r2SCAN molecular dynamics predicts that the recoil ejection of N from the surface of surface obtained by adding 8.4 N atoms per nm² to bare Cu(110) (outward normal impulse on an outermost nitrogen atom bound to the surface via 4 copper neighbors, recoil energy 6.308 eV, one trajectory in a 0.72 nm² simulation cell at 0 K) has a force pulling the N back (at 81.39 fs) of 0.10 eV/Å.